Calculated properties

Within r²SCAN+rVV10, Br2 on clean NiAl(110) (coverage 1.08 per nm², reacted: split into 2 × Br (on Al and Ni), 1 Br-Br bond opened) is found to have a nonlocal dispersion term of the adsorption energy of -0.34 eV.
Within transition-state theory on r²SCAN+rVV10, the reaction Ru(tmm)(CO)3 → Ru(tmm)(CO)2* + CO* (Ru(tmm)(CO)3 = tricarbonyl(trimethylenemethane)ruthenium) at a full inhibitor layer of butanethiol (bound by BuSH → C4H9S* + ½ H2; 5.6 per nm²) on bare TiN(100) (1.78 nm² cell, gas at 10 Pa) (remark: not checked against measurements; from a constrained structure, not a true saddle; its electronic state is in doubt; the final products' energy is unknown; the inhibitors move aside, over an unknown barrier; the reference layer relaxed to a lower form; with estimated vibrations) is found to have a log10 of the net rate per site in s⁻¹, ignoring competing reactions (150 °C) of -68.3, a log10 of the net rate per site in s⁻¹, ignoring competing reactions (250 °C) of -55.7 and a log10 of the net rate per site in s⁻¹, ignoring competing reactions (350 °C) of -47.1.
Within GGA-PBEsol, Y-doped SrTiO3 perovskite with 1 Y on Ti sites and 1 interstitial hydrogen per 4 f.u. (stress-free P1 cell, most stable ordering found, pseudocubic frame with a ≤ b ≤ c, single-domain state at 0 K, strain held fixed) (remark: the same calculation in r2SCAN+rVV10 missed its lab check; the cell is polar, so this may be a frozen ferroelectric's response; omits the quantum motion that keeps real SrTiO3 non-polar) is found to have a permittivity between fields of ±1 MV/cm (along a) of 76.6, a polarization induced by 1 MV/cm (along a, in the stiffer sense) of 5.91 μC/cm², an energy density stored at 1 MV/cm (along a, in the stiffer sense) of 2.78 J/cm³, a polarization induced by 1 MV/cm (along a, in the softer sense) of 7.48 μC/cm² and an energy density stored at 1 MV/cm (along a, in the softer sense) of 3.75 J/cm³.
One N2 molecule in amorphous carbon-doped silicon oxide (SiCOH) with a methyl/Si molar ratio of two thirds (represented by Si27C18O45H54) (lowest-energy solute site in one amorphous cell, centred 2.66 Å from the nearest atom of the solute-free host, minimum solute–host separation r(N–H) = 2.67 Å) was studied in r²SCAN on r²SCAN+rVV10 geometries (remark: not checked against measurements; the glass is a bond-switching model), where its solution energy (from the free gas, negative if bound) equals 0.02 eV.
Within r²SCAN+rVV10, the reaction B-N + HF → B-F + H-N of one molecule with one B-N bond in a-SiBCN containing 8 at.% H (Si28B24N54C8H10 cell) (one typical site, d(B–N) = 1.51 Å, attacked B bound to 2 N + 1 C, leaving N to 1 B + 2 Si, ∠(attacked–leaving–neighbor) = 124°, 140°) (remark: this method missed its lab check on reaction energies; the glass is a bond-switching model; this glass's gap and easiest reactions may be those of defects; the attacked bond doesn't fully break) is found to have a reaction energy (from the free gas and the empty glass, negative if favourable) of -0.86 eV.
The hop of a single Hf impurity into an adjacent Ru vacancy in Ru [#194] (jump vector (1, 1, 0) in fractional coordinates, jump length 2.7 Å) was studied in r²SCAN (remark: not checked against measurements), where its energy barrier equals 1.08 eV.
Within HSE, near-interfacial V_O in an amorphous Al2O3/In3GaZn2O8 bilayer, both layers amorphous (6.6 Å into the amorphous In3GaZn2O8 from interface 2, total charge +1, reaction: H in the O vacancy → the vacancy + H on a nearby anion) (remark: one path at one site in one model; not checked against measurements) is found to have a forward barrier of 0.87 eV.
Within r²SCAN-D4//ωB97X-D3(BJ), gaseous ZnCl(dmp) (name: chloro(3-dimethylaminopropyl)zinc) (remark: not checked against measurements; the ion is at best metastable; a dipole-bound anion wouldn't show in this basis) is found to have an adiabatic electron affinity of -0.12 eV.
an isolated neutral Ba–Hg atom pair (lowest-energy electronic solution found, classical scattering integral over the repulsive part of the pair potential, Hg impact on Ba at rest, energy as E_lab) was studied in scalar-relativistic r²SCAN (remark: not checked against measurements), where its nuclear stopping cross section (at 246 eV) equals 720 eV Å², its nuclear stopping cross section (at 738 eV) equals 1410 eV Å², its nuclear stopping cross section (at 2461 eV) equals 2770 eV Å² and its nuclear stopping cross section (at 7382 eV) equals 4650 eV Å².
An In atom (bonded to 5 O; 3.10 Å from the defect) at interstitial H (charge -1; as H on metal; nearest metals In at 1.8 Å, Ga at 2.8 Å, In at 3.1 Å, In at 3.1 Å and Zn at 3.2 Å) in amorphous InGaZnO4 of low density (4.75 g/cm³) was studied in LAK on r²SCAN geometries (remark: such values missed their lab check, which had only other elements; a learned potential made the glass; usually not the lowest form at this charge), where its quadrupole coupling C_Q of ¹¹⁵In equals 274 MHz.
polar orthorhombic (Pca21) HfO2 (clamped to the polar phase's (111) plane at 0% biaxial strain, in its own lowest orientation) was studied in r²SCAN+rVV10, where its mean Bader charge of Hf equals 2.73 e and its mean Bader charge of O equals -1.37 e.
Within RPBE on r²SCAN+rVV10 geometries, a short-circuited Al(111)/wurtzite Al0.67Sc0.33N(0001)/Al(111) capacitor (8 cation planes thick, ordered alloy with zigzag chains of the rarer cation, fcc Al strained to fit the film, abrupt single-domain model, with 1/3 N removed for each outermost cation at its top interface, polarized toward the top interface) (remark: not checked against measurements; an electrode reconstructed) is found to have an out-of-plane electric field in the film (negative if it opposes the polarization) of -1.9 MV/cm.
F on N's site next to a vacancy of Ga in wurtzite GaN [P63mc] (charge +2, spin 3/2, about Cs symmetry, nucleus: N with 4 Ga at 1.94 to 1.96 Å, 2.98 Å from the atom with the most spin, mean of 2 alike) was studied in r²SCAN on HSE06 geometries (remark: a state with opposed spins is lower; the ground state is unsure), where its quadrupole coupling eQVzz/h of ¹⁴N equals 0.19 MHz and its net spin on the atom (in its Voronoi cell) equals 0.052 electrons.
TiSi [#62] (0.2 at.% Si-rich) was studied in PBEsol + dilute-defect thermodynamics (remark: the same calculation in r2SCAN missed its lab check on diffusion in compounds), where its effective activation energy at 300 °C of diffusion by the Si vacancy, formation plus migration (along c) equals 6.88 eV, its effective activation energy at 300 °C of diffusion by the Ti vacancy, formation plus migration (along c) equals 4.26 eV, its effective activation energy at 300 °C of diffusion by the divacancy, formation plus migration (along c) equals 5.87 eV and its effective activation energy at 300 °C of diffusion by the Si interstitial, formation plus migration (along c) equals 4.10 eV.
Within r²SCAN, an In atom (bonded to 6 O; 3.15 Å from the defect) at an O vacancy (charge +2; the missing O was bonded to 3 In; nearest metals In at 1.9 Å, In at 2.3 Å, In at 2.4 Å, In at 3.1 Å and Ga at 3.2 Å) in a-InGaO (In:Ga = 1:1) (remark: not checked against measurements; a learned potential made the glass; without the cell's charged background, about 0.2 eV higher per unit of positive charge; with the core hole its sign may differ) is found to have an initial-state In 1s binding-energy shift (relative to its element's mean in the defect-free film) of -0.06 eV and an initial-state In 1s binding-energy shift (relative to the same atom without the defect) of -0.01 eV.
Within r²SCAN+rVV10, vacancy-compensated Nd-doped Pca2₁ Hf0.5Zr0.5O2, Nd on 12.5% of cation sites and vacancies on 3.12% of O sites (stress-free, one Hf14Zr14Nd4O62 SQS, monodomain, 1 = long axis, 3 = polarization direction with fluorite as the nonpolar reference) is found to have a clamped-ion piezoelectric constant e33 of 0.51 C/m², an internal-strain part of the piezoelectric constant e33 of -1.54 C/m² and a clamped-ion elastic constant C33 of 412 GPa.
The reaction Al(CH3)* + 2 F* → Al vacancy + AlF2(CH3)(g) at a top Al atom (originally bonded to 5 F) on α-AlF3 (11-20) surface (surface unit cell of 1.39 nm²) was studied in HSE06-D3(BJ)//r²SCAN+rVV10 (remark: not checked against measurements), where its desorption energy of the etch product equals 3.82 eV.
Within a collision-limit estimate on ωB97M(2)//PBE0-D3(BJ), the gas-phase reaction NbF5(OMe2) → NbF5 + Me2O (remark: not checked against measurements) is found to have a log10 of an upper bound on the high-pressure rate constant in s⁻¹ (200 °C) of 6.7, a log10 of an upper bound on the high-pressure rate constant in s⁻¹ (300 °C) of 8.6 and a log10 of an upper bound on the high-pressure rate constant in s⁻¹ (400 °C) of 9.9.
Within optB88-vdW//rev-vdW-DF2, the ring-opening step C6(ring, ad) → C6(chain, ad) at the Rh(211) surface (chain-C6: a chain of bare carbon atoms, ring-C6: a ring of bare carbon atoms) (remark: not checked against measurements) is found to have a reaction energy (each species adsorbed separately) of -1.28 eV.
Sn-doped InP (F-43m, 6.25% of In sites substituted, 1.2×10²¹ cm⁻³) (neutral dopant repeated periodically, cell clamped at the dopant-free r2SCAN+rVV10 lattice, SO coupling ignored) was studied in LAK on r²SCAN geometries (remark: not checked against measurements; its carriers are neither clearly free nor bound), where its share of the conduction band edge on Sn equals 7.9 % and its spin splitting of the conduction band edge (minority minus majority) equals 0.148 eV.
an isolated pair of neutral O and Au atoms (lowest electronic state found, relative to the separate atoms) was studied in scalar-relativistic LDA (remark: not checked against measurements), where its interaction energy (1.1 Å apart) equals 32.54 eV, its interaction energy (1.2 Å apart) equals 16.98 eV, its interaction energy (1.3 Å apart) equals 7.538 eV, its interaction energy (1.4 Å apart) equals 1.973 eV, its interaction energy (1.5 Å apart) equals -1.161 eV and its interaction energy (1.6 Å apart) equals -2.796 eV.
the dissociation of adsorbed cyclo[CH(O)CHCHCHCHCH] into adsorbed C6H6 and O on the Mo(110) surface was studied in harmonic transition-state theory on optB88-vdW//rev-vdW-DF2 (remark: the same calculation in rev-vdW-DF2 missed its lab check on barriers), where its log10 of the forward rate constant in s⁻¹ (200 °C) equals 11.5, its log10 of the forward rate constant in s⁻¹ (300 °C) equals 11.8, its log10 of the forward rate constant in s⁻¹ (400 °C) equals 12.0 and its log10 of the backward rate constant in s⁻¹ (300 °C, per site at unit coverages) equals -5.9.
Within GGA-PBEsol, the fcc Cu(111)/Ta-terminated rocksalt TaN(111)/fcc Cu(111) heterostructure with a TaN thickness of 7 atomic planes (written from the bottom layer up, lattice-matched with 13:9:13 surface cells, strains up to 1.5%, close-packed rows misoriented by 14° at the lower interface and 14° at the upper, upper lead in the same crystal orientation as the lower) (remark: the same calculation in r2SCAN missed its lab check; an idealized interface) is found to have a work of adhesion (between the lower Cu and the TaN) of 4.27 J/m² and a work of adhesion (between the TaN and the upper Cu) of 4.31 J/m².
Within transition-state theory on optB88-vdW//r²SCAN+rVV10, the reaction Ru(tmm)(CO)3 → Ru(tmm)(CO)2* + CO (Ru(tmm)(CO)3 = tricarbonyl(trimethylenemethane)ruthenium) at a full inhibitor layer of (dimethylamino)trimethylsilane (bound by SiMe3(NMe2) + H* → SiC3H9* + C2H7N; 2.5 per nm²), less one molecule per cell, on disordered RuO2 layer on Ru(0001), with 3.8 OH per nm² (a model of ruthenium's native oxide) (1.57 nm² cell, gas at 10 Pa) (remark: not checked against measurements; from a constrained structure, not a true saddle; its electronic state is in doubt; one patch of a glass that a learned potential made; the true top may be higher; with estimated vibrations) is found to have a Arrhenius activation energy of the reaction from the adsorbed state (250 °C) of 1.05 eV, a log10 of the rate constant of the reaction from the adsorbed state in s⁻¹ (250 °C) of 3.0 and a log10 of the reaction probability per collision (250 °C) of -9.1.